At the r2SCAN level, AlBeNa3O8Si2 (P2_12_12, #18) shows a 11 component of the elastic stiffness tensor in Voigt notation of 131 GPa, a 12 component of the elastic stiffness tensor in Voigt notation of 58.7 GPa, a 13 component of the elastic stiffness tensor in Voigt notation of 53.5 GPa, a 22 component of the elastic stiffness tensor in Voigt notation of 130 GPa, a 23 component of the elastic stiffness tensor in Voigt notation of 53.0 GPa and a 33 component of the elastic stiffness tensor in Voigt notation of 130 GPa.